Within DFT-PBEsol, a (110) slab of CaLa2Zn [#99] (t_film = 5.2 Å) is found to have a γ_surf of 0.74 J m⁻².

Within PET-MAD-S 1.6 (machine-learned potential), a neutral N interstitial in Ba2MgAu4Si3 [#115] (pure-element reservoirs, 40-atom supercell) is found to have an E_f of -0.32 eV.

Within DFT-HSE06, a neutral vacancy on the Al sublattice (site 3 of 3) in YSc3Al3N7 [#8] (42-atom simulation cell) (remark: doubtful: the moment doesn't fit the electron count, so bands are partly filled on this k-mesh) is found to have a theoretical width of the largest electronic gap close to E_F of 0.729 eV, a theoretical electronic gap between occupied and empty levels of 0.000 eV, a M_tot per cell of 1.75 μ_B and a maximum local spin moment of 0.531 μ_B.

Within DFT-HSE06, a (100) slab of NaLiSeO4 [#82] (t_film = 5.3 Å) is found to have an electron affinity (EA) of 1.63 eV.

Within DFT-r2SCAN, a (10-10) slab of MgLaCu [#189] (t_film = 13.2 Å) is found to have a work function Φ of 2.83 eV.

Pd2SnPbF12 [R-3m] was studied in DFT-HSE06, where its volumetric mass density equals 5.888 g/cm3, its mean nearest-neighbour distance equals 2.007 Å, its a-axis length equals 7.313 Å, its c equals 14.01 Å, its Pb–neighbour distance averaged over the 12 closest atoms equals 2.761 Å and its Sn–neighbour distance averaged over the 12 closest atoms equals 2.726 Å.

FePt3Cu4 [P-1] was studied in r²SCAN+rVV10, where its density of electronic states g(E) within roughly 0.4 eV on either side of the Fermi level equals 0.498 states/eV per atom, its DOS spin polarization near E_F equals -35.90 % and its maximum local spin moment equals 3.241 μ_B.

A neutral Nb vacancy in NbPtCu [P-6m2] (36-atom cell, from the pure elements) was studied in DFT-r2SCAN (remark: doubtful), where its E_f equals 3.31 eV.

Fe2Pd6Au [#69] was studied in DFT-r2SCAN, where its atomic volume equals 14.7 A^3/atom.

A (100) slab of YMn2PN [#63] (t_film = 7.1 Å) was studied in PBEsol+DMFT, where its maximum PM-phase persistent d-shell moment equals 3.661 μ_B and its highest instantaneous on-site magnetic moment of the d electrons equals 3.805 μ_B.

Ba2V2O7 [#12] was studied in DFT-r2SCAN (remark: doubtful), where its electron band mass equals 2.61 m₀.

Within DFT-r2SCAN, Al substituting for Co in TiMnCo4 [F-43m] (1 in 16) (remark: doubtful) is found to have an a-axis length of 6.674 Å, an avg. dopant–NN distance (6 neighbors) of 2.387 Å and an atomic volume change ΔΩ/Ω_0 of 1.359 %.

A neutral Si-on-Cu antisite in BaCuSi [P213] (24-atom cell, from the pure elements) was studied in PET-MAD-S 1.6 (machine-learned potential), where its E_f equals -0.38 eV.

Within DFT-PBEsol, S substituting for N (next to 1 Hf and 5 Ti) in HfTi5N4 [#2] (1 of 12 replaced) is found to have a substitutional energy of 2.39 eV.

A neutral La vacancy in CsLaCdTe3 [Cmcm] (36-atom cell, from the pure elements) was studied in DFT-PBEsol, where its E_f equals 6.50 eV.

Within DFT-HSE06, Ag7AuCuSn2 [Cm] is found to have an atomic volume of 18.1 A^3/atom.

V4O2HF7 [#1] was studied in vdW-DF2 (remark: doubtful: it includes the strain energy of another functional's geometry), where its ΔH_f equals -2.71 eV/atom.

K2CN2 [#12] was studied in DFT-PBEsol, where its ΔH_f equals -0.51 eV/atom.

Within DFT (LDA), a two-dimensional crystal of VOF3 [#36] (thickness of 2 layers) is found to have a valence band maximum below the vacuum level of 10.15 eV.

Within DFT (LDA), Ge substituting for In in CuAu-ordered CuInS2 [P-4m2] (1 in 8) (remark: doubtful) is found to have a M_tot per cell of 0.466 μ_B and a maximum local spin moment of 0.068 μ_B.

Al substituting for As in CeNiAs [#187] (1 of 8 replaced) was studied in DFT-HSE06 (remark: doubtful: it includes the strain energy of another functional's geometry), where its substitutional energy equals 1.83 eV.

Within DFT-HSE06, a (11-20) slab of CoCu6Al [#166] (t_film = 6.0 Å) is found to have a work function Φ of 4.63 eV.

A neutral Mo antisite on the Ti site in TiTa3Mo4 [#123] (32-atom simulation cell) was studied in DFT-r2SCAN, where its mean outward relaxation of the nearest neighbours around the defect equals -0.027 Å and its greatest distance moved by any host atom equals 0.028 Å.

A (010) slab of Ti2Se3 [#11] (t_film = 7.0 Å) was studied in r²SCAN+D3(BJ), where its valence band maximum below the vacuum level equals 4.98 eV.